First-principles data

reduced-density amorphous InGaZnO₄ (ρ = 5.24 g cm⁻³), Zn atom (bonded to 4 O; 2.97 Å from the defect) at an O vacancy holding two H (charge +2; as one H on metal and a hydroxyl; the missing O was bonded to 2 In and 1 Ga; nearest metals Ga at 1.8 Å, In at 2.3 Å, In at 2.4 Å, Ga at 3.2 Å and In at 3.4 Å) by r²SCAN (remark: not checked against measurements; a learned potential made the glass; without the cell's charged background, about 0.2 eV higher per unit of positive charge; with the core hole its sign may differ) -> initial-state contribution to the Zn 1s binding energy shift from the average over Zn atoms in the defect-free film 0.29 eV, ΔE_B(Zn 1s, initial state) with respect to the same site in the defect-free cell 0.30 eV